Calculated properties

- Sc4AsPSe2 (P2/m): DFT-r2SCAN elastic constant (C46) 17.6 GPa
- tetragonal SnAlSc$_2$C (P4/mmm, tetragonal): DFT-r2SCAN elastic constant (C11) 209 GPa, elastic constant (C12) 49.2 GPa, elastic constant (C13) 68.5 GPa, elastic constant (C33) 201 GPa, elastic constant (C44) 83.2 GPa, elastic constant (C66) 42.3 GPa
- La2CrO2Se2 (P-1): DFT-r2SCAN elastic constant (C44) 48.3 GPa, elastic constant (C55) 23.9 GPa, elastic constant (C66) 31.3 GPa, elastic constant (C14) 5.1 GPa, elastic constant (C15) 2.0 GPa, elastic constant (C16) 8.6 GPa
- tetragonal PtBaN (P4$_2$/mmc, tetragonal): DFT-r2SCAN elastic constant (C11) 249 GPa, elastic constant (C12) 61.9 GPa, elastic constant (C13) 53.4 GPa, elastic constant (C33) 126 GPa, elastic constant (C44) 33.1 GPa, elastic constant (C66) 24.8 GPa